According to r²SCAN+U+rVV10, thallium lead iron iodide (TlPbFe2I8) in P1 has a ΔEf of -0.44 eV/atom.

At the DFT-r2SCAN level, intermetallic Ti3Ni4Zn2 in P-3m1 shows a computed VBM–CBM gap of 0.00 eV.

At the DFT-r2SCAN level, Ba2In2Si3O10S in Pca21 shows a hole effective mass along c of 15 m₀, a hole mass along the b-axis of 27 m₀ and a hole eff. mass (a direction) of 37 m₀.

According to r²SCAN+rVV10, HfGeTe in P4/nmm has a hafnium 5d occupation number per atom of 3.1, a germanium 4s occupation number per atom of 1.3, an occupied Ge 4s band center relative to the Fermi level of -8.91 eV, a germanium 4p occupation number per atom of 2.8, a tellurium 5s occupation number per atom of 1.7 and an occupied Te 5s band center relative to the Fermi level of -11.71 eV.